First-principles data

Within transition-state theory on rev-vdW-DF2//r²SCAN+rVV10 (no better than guessing on published processes), the initial uptake of tetrakis(dimethylamido)hafnium after the inhibitor iodoethane (100 Pa; a full layer wherever it stays) on bare W(110) versus amorphous Si₃N₄ with 4.3 NH₂ and 4.3 NH per nm² (precursor partial pressure 10 Pa) (remark: this method missed its lab check on sticking probabilities; first steps on ideal surfaces, not a film's selectivity; one patch of a glass that a learned potential made; the limits are for a further step that takes 1 s or no time; the slab has a lower form; this approach missed its lab check on selectivity; uptake on W(110) may be too high) is found to have a lower limit of log10 of the uptake-rate ratio W(110)/Si₃N₄ at 150 °C of -13.1, a lower limit of log10 of the uptake-rate ratio W(110)/Si₃N₄ at 250 °C of -10.7, a lower limit of log10 of the uptake-rate ratio W(110)/Si₃N₄ at 350 °C of -9.0, a log10(uptake rate on W(110) / uptake rate on Si₃N₄) at 150 °C, upper limit of -11.1, a log10(uptake rate on W(110) / uptake rate on Si₃N₄) at 250 °C, upper limit of -9.0 and a log10(uptake rate on W(110) / uptake rate on Si₃N₄) at 350 °C, upper limit of -7.6.